At the vdW-DF-C09 level, Mo3WS8 (Pmm2) shows a minimum optical phonon frequency ω<sub>min</sub> at the Γ point (imaginary modes negative) of 37.76 cm-1.
According to Stillinger-Weber (force field), a sheet of MoSSe (+2% biaxial strain in its plane) has a minimum optical phonon frequency ω<sub>min</sub> at the Γ point (imaginary modes negative) of 200.9 cm-1.
At the DFT-PBE level, B2 TaMo (+1.5% biaxial strain in the (111) plane) shows a minimum optical phonon frequency ω<sub>min</sub> at the Γ point (imaginary modes negative) of 212.3 cm-1.
According to PET-OMat-S (machine-learned potential), FeCo<sub>2</sub>Cu (P4/mmm, tetragonal) has a minimum optical phonon frequency ω<sub>min</sub> at the Γ point (imaginary modes negative) of 175.1 cm-1.
According to SevenNet-0 (machine-learned potential), lanthanum lutetium oxide (P3m1, trigonal) has a minimum optical phonon frequency ω<sub>min</sub> at the Γ point (imaginary modes negative) of 88.94 cm-1.
According to DFT-PBEsol, YH3 (Fm-3m) (+2.4% biaxial strain in the (001) plane, other dimensions held) has a minimum optical phonon frequency ω<sub>min</sub> at the Γ point (imaginary modes negative) of -265.4 cm-1.
At the DFT (LDA) level, a sheet of SnSe (+1.2% biaxial strain in its plane) shows a minimum optical phonon frequency ω<sub>min</sub> at the Γ point (imaginary modes negative) of 39.86 cm-1.
According to DFT-PBE, Ga<sub>2</sub>CS (R3m, rhombohedral) (+1% uniaxial strain along [0001]) has a minimum optical phonon frequency ω<sub>min</sub> at the Γ point (imaginary modes negative) of 100.8 cm-1.